{"formula": "YTe2I2", "case": "sheet", "xc": "DFT (PBEsol)", "CBM depth below vacuum [eV]": 4.54}
{"formula": "GeSe", "case": "2D sheet", "xc": "HSE03", "CBM depth below vacuum [eV]": 3.23}
{"formula": "CaCl4Zn", "case": "2D sheet, biaxial strain ε∥ = +1.5%", "xc": "DFT (PBE)", "CBM depth below vacuum [eV]": 3.93}
{"formula": "S2Ti", "case": "2D sheet", "xc": "DFT (PBE)", "CBM depth below vacuum [eV]": 5.72}
{"formula": "BiPb3Sb5Te12", "case": "2D sheet", "xc": "DFT (LDA)", "CBM depth below vacuum [eV]": 4.68}
{"formula": "HfS4Sn", "case": "2D sheet", "xc": "DFT (LDA)", "CBM depth below vacuum [eV]": 6.47}
{"formula": "O3Tl4", "case": "2D sheet, biaxial strain ε∥ = -1%", "xc": "vdW-DF-cx", "CBM depth below vacuum [eV]": 3.40}
{"formula": "InGaS2", "case": "sheet", "xc": "DFT (PBEsol)", "remark": "doubtful", "CBM depth below vacuum [eV]": 4.50}
{"formula": "GeSb2Te4", "case": "2D sheet", "xc": "DFT (PBEsol)", "remark": "doubtful", "CBM depth below vacuum [eV]": 4.18}
{"formula": "InSbSeTe2", "case": "2D sheet", "xc": "DFT (PBE)", "remark": "doubtful", "CBM depth below vacuum [eV]": 4.80}
{"formula": "GaInSSe", "case": "2D sheet, -1% uniaxial strain along the shortest lattice vector", "xc": "HSE03", "CBM depth below vacuum [eV]": 4.33}
{"formula": "CdSeMoO6", "case": "sheet", "xc": "DFT (PBEsol)", "CBM depth below vacuum [eV]": 5.12}
{"formula": "SeTeW", "case": "2D sheet", "xc": "DFT (PBEsol)", "remark": "doubtful", "CBM depth below vacuum [eV]": 3.97}
{"formula": "As4S3Se3", "case": "2D sheet, biaxial strain ε∥ = -1%", "xc": "HSE06@PBE", "remark": "doubtful", "CBM depth below vacuum [eV]": 3.98}
{"formula": "BiSbTe3", "case": "2D sheet", "xc": "DFT (PBEsol)", "CBM depth below vacuum [eV]": 4.39}
{"formula": "HfSn2S5Se", "case": "sheet, -1.2% biaxial strain in its plane", "xc": "WC", "remark": "doubtful", "CBM depth below vacuum [eV]": 5.55}